Simulation summary

Crystal & Symmetry & Method & Remark & ΔE_mix vs. P63mc ZrSSe and P63mc TiSSe [meV atom⁻¹] \\
\hline
ZrTiS₂Se₂ & Cm & rVV10 & doubtful: the cell and its end members may not have kept one structure & 19.76 \\